Simulation summary

Calculations on monoclinic Ni₂VGe in #11 with r2SCAN yield an average DOS within approximately ±0.2 eV of the Fermi level of 0.682 states/eV per atom.

Calculations on the tetragonal GaAgAu₂Ba (1 0 0) surface in #119 (4.4 Å thin film) with PBEsol yield an average DOS within approximately ±0.2 eV of the Fermi level of 0.500 states/eV per atom.